First-principles data

Si(111), with one H on each top Si atom, etch step (*Si)SiF3 + HF(g) + NH3(g) → *SiH + NH3(g) + SiF4(g) (HF breaking the last Si-Si back bond, with NH3 as the proton's relay; once the site has reacted with 2 HF), 1.15 nm² cell; transition-state theory on HSE06-D3(BJ)//r2SCAN+rVV10 with a CCSD(T) cluster correction (remark: r2SCAN+rVV10 missed its lab check on barriers); log10 of the rate coefficient in s⁻¹ for crossing the activation barrier from the adsorbed state, 25 °C: 1.5; log10 of the rate coefficient in s⁻¹ for crossing the activation barrier from the adsorbed state, 250 °C: 5.2; log10 of the rate coefficient in s⁻¹ for crossing the activation barrier from the adsorbed state, 600 °C: 7.1